First-principles data

When Cu3SbSe4 in Pmn21 is calculated with r2SCAN meta-GGA, the net moment is 0.00 μB per atom.